Q: What does LAK give for Se replacing P (SeP) (site 2 of 2) in In3P2As (space group P3m1) (25% Se)?
A: The computed energy gap between occupied and unoccupied states is 0.000 eV.

Q: What does PBEsol give for a two-dimensional crystal of Sn2Pb2I7Br (remark: doubtful)?
A: The EA is 3.96 eV.

Task: estimate the PET-OMat-S+D3(BJ) (machine-learned potential) result for a two-dimensional crystal of In4Te2SeS (space group Pm) (1 layer).
Answer: cleavage energy 0.30 J m⁻²

Q: What does rVV10 give for P substituting for Se (site 1 of 6) in PdTaNbSe6 (space group Cm) (1 in 30)?
A: The lattice parameter along the a axis is 12.66 angstrom, the b is 3.417 angstrom, the lattice constant c is 10.66 angstrom, the mean dopant-site bond length (CN = 3) is 2.544 angstrom and the atomic volume change ΔΩ/Ω0 is -0.141 %.

Task: estimate the LAK result for GeHf2N4 (space group P2_1/m) (remark: doubtful: it includes the strain energy of another functional's geometry).
Answer: formation energy from the elements -1.20 eV/atom

Task: estimate the LDA result for neutral S on the Se site (SSe) (site 1 of 2) in Ge4SSe2Te (space group Pm) (32-atom cell, from the pure elements).
Answer: defect formation energy -0.26 eV

Q: What does PBEsol give for a film with its surfaces parallel to the (111) planes of W (about 7 Å thick)?
A: The lattice parameter along the a axis is 4.459 angstrom, the average distance from each atom to its closest neighbor is 2.587 angstrom and the vertical height h between the lowest and highest atoms is 5.887 angstrom.

As measured, bulk CdS (sphalerite, F-43m) has a band gap of 2.4 eV.
Q: What does HSE06@PBE give for the (110) surface of zinc-blende CdS (space group F-43m) (8.4 Å film)?
A: The computed Eg is 2.53 eV.